Calculated properties

AgAlO$_{2}$ (110) surface [#122], 10.5-Å-thick slab / HSE / mean NN distance: 1.861 Å / film thickness t from the outermost nuclear positions: 9.647 Å / minimum interatomic distance: 1.672 Å
(100) Rb2RuCl4Br2 surface [I4/mmm], 10.7 Å slab / r²SCAN / mean NN distance: 2.622 Å / film thickness t from the outermost nuclear positions: 10.48 Å / minimum interatomic distance: 2.314 Å
Hf4InSn [P4/mcc], (101) surface, 6.5 Å film / r²SCAN / mean NN distance: 2.912 Å / film thickness t from the outermost nuclear positions: 5.131 Å / minimum interatomic distance: 2.863 Å
PdCrO$_{4}$ (110) surface [#109], 8.9-Å-thick slab / r²SCAN / mean NN distance: 1.842 Å / film thickness t from the outermost nuclear positions: 8.531 Å / minimum interatomic distance: 1.681 Å
RuZn2Si [P63/mmc], (10-10) surface, 10.3 Å film / r²SCAN / mean NN distance: 2.409 Å / film thickness t from the outermost nuclear positions: 9.048 Å / minimum interatomic distance: 2.283 Å
Mo$_{2}$VS$_{3}$Se$_{3}$ [#8], 2D sheet, 1 monolayer / r²SCAN+D3(BJ) / mean NN distance: 2.415 Å / out-of-plane distance between the outermost atoms: 3.361 Å / a: 3.244 Å / lattice parameter b: 16.86 Å
Al$_{2}$BAs$_{3}$ (010) surface [#44], 22.8-Å-thick slab / HSE / mean NN distance: 2.219 Å / film thickness t from the outermost nuclear positions: 21.00 Å / minimum interatomic distance: 2.082 Å
MgZr2 [C2/m], (10-11) surface, 5.5 Å film / r²SCAN / mean NN distance: 2.955 Å / film thickness t from the outermost nuclear positions: 3.671 Å / minimum interatomic distance: 2.942 Å
HfGeTe, (100)-oriented slab, thickness ≈ 10 Å, Si substituted for the outermost Ge / GGA-PBEsol / mean NN distance: 2.778 Å / out-of-plane distance between the outermost atoms: 8.003 Å / substituent–host nearest-neighbor distance in the film: 2.615 Å
CePd2Si2, (100) slab, thickness ≈ 8 Å, La substituted for the outermost Ce / GGA-PBEsol / mean NN distance: 2.521 Å / out-of-plane distance between the outermost atoms: 6.362 Å / substituent–host nearest-neighbor distance in the film: 3.160 Å
GeHfO$_{3}$ (11-20) surface [#160], 5.8-Å-thick slab / HSE / mean NN distance: 1.864 Å / film thickness t from the outermost nuclear positions: 6.662 Å / minimum interatomic distance: 1.794 Å
Pb$_{4}$Cd$_{2}$Se$_{5}$Te (10-10) surface [#164], 11.0-Å-thick slab / HSE / mean NN distance: 2.805 Å / film thickness t from the outermost nuclear positions: 11.40 Å / minimum interatomic distance: 2.589 Å
SrMg2Bi2 [C2/m], (100) surface, 9.8 Å film / r²SCAN / mean NN distance: 2.981 Å / film thickness t from the outermost nuclear positions: 8.802 Å / minimum interatomic distance: 2.814 Å
ZrMoO4 [Cmmm], (100) surface, 6.7 Å film / r²SCAN / mean NN distance: 1.955 Å / film thickness t from the outermost nuclear positions: 6.234 Å / minimum interatomic distance: 1.855 Å
In3AsSSe2 [Pmn21], (100) surface, 6.2 Å film / HSE / mean NN distance: 2.495 Å / film thickness t from the outermost nuclear positions: 6.867 Å / minimum interatomic distance: 2.379 Å
SbTeSe [#2] / GGA-PBEsol / mean NN distance: 2.703 Å / mean nearest-neighbour (NN) distance of selenium for a coordination number of 3: 2.798 Å
SrCoTeO5 [C2/c], (010) surface, 9.4 Å film / HSE / mean NN distance: 1.931 Å / film thickness t from the outermost nuclear positions: 8.158 Å / minimum interatomic distance: 1.742 Å
TiMoC [I41md], (110) surface, 6.0 Å film / r²SCAN / mean NN distance: 2.028 Å / film thickness t from the outermost nuclear positions: 4.402 Å / minimum interatomic distance: 1.946 Å
Au$_{3}$Cu (10-11) surface [#194], 10.1-Å-thick slab / r²SCAN / mean NN distance: 2.685 Å / film thickness t from the outermost nuclear positions: 9.116 Å / minimum interatomic distance: 2.563 Å
IrPt4Pd3 [I4/mmm], (100) surface, 5.8 Å film / r²SCAN / mean NN distance: 2.704 Å / film thickness t from the outermost nuclear positions: 4.034 Å / minimum interatomic distance: 2.664 Å
LaAgCu, (110)-oriented slab, about 8 Å thick, orientation given in the ordered crystal's axes, with scandium in place of the outermost lanthanum / GGA-PBEsol / mean NN distance: 2.613 Å / out-of-plane distance between the outermost atoms: 5.842 Å / substituent–host nearest-neighbor distance in the film: 2.635 Å
DyOF (0001) surface [#166], 6.3-Å-thick slab / GGA-PBEsol / mean NN distance: 2.286 Å / film thickness t from the outermost nuclear positions: 4.560 Å / minimum interatomic distance: 2.261 Å
HfCrRuAl (110) surface [#216], 19.8-Å-thick slab / GGA-PBEsol / mean NN distance: 2.658 Å / film thickness t from the outermost nuclear positions: 17.69 Å / minimum interatomic distance: 2.550 Å
Hf$_{2}$ZrNbN$_{4}$ (11-20) surface [#166], 6.3-Å-thick slab / r²SCAN / mean NN distance: 2.129 Å / film thickness t from the outermost nuclear positions: 4.941 Å / minimum interatomic distance: 2.090 Å
LaHfAu$_{2}$Ga$_{2}$ (11-20) surface [#187], 6.7-Å-thick slab / r²SCAN / mean NN distance: 2.744 Å / film thickness t from the outermost nuclear positions: 4.858 Å / minimum interatomic distance: 2.595 Å
Cd$_{3}$HgSeTe$_{3}$ (010) surface [#8], 6.8-Å-thick slab / HSE / mean NN distance: 2.711 Å / film thickness t from the outermost nuclear positions: 5.012 Å / minimum interatomic distance: 2.598 Å
SrNi2Si [Pmmn], (100) surface, 7.9 Å film / r²SCAN / mean NN distance: 2.451 Å / film thickness t from the outermost nuclear positions: 6.622 Å / minimum interatomic distance: 2.251 Å
AlHfNbO6 [P42nm], (100) surface, 9.3 Å film / HSE / mean NN distance: 1.875 Å / film thickness t from the outermost nuclear positions: 9.139 Å / minimum interatomic distance: 1.771 Å
Co4Pt3 [I4/mmm], (100) surface, 6.6 Å film / r²SCAN / mean NN distance: 2.430 Å / film thickness t from the outermost nuclear positions: 5.366 Å / minimum interatomic distance: 2.284 Å
AuIn8Bi2, (100) film, about 8 Å thick (on the ordered crystal's own axes), with Ga for the outermost In / GGA-PBEsol / mean NN distance: 2.952 Å / out-of-plane distance between the outermost atoms: 5.263 Å / substituent–host nearest-neighbor distance in the film: 2.936 Å
ZrRhCuIn, (110)-oriented slab, thickness ≈ 9 Å, Au substituted for the outermost Cu / GGA-PBEsol / mean NN distance: 2.687 Å / out-of-plane distance between the outermost atoms: 7.196 Å / substituent–host nearest-neighbor distance in the film: 2.806 Å
Ca2PdAu [Fm-3m], (110) surface, 5.0 Å film / r²SCAN / mean NN distance: 2.855 Å / film thickness t from the outermost nuclear positions: 2.776 Å / minimum interatomic distance: 2.829 Å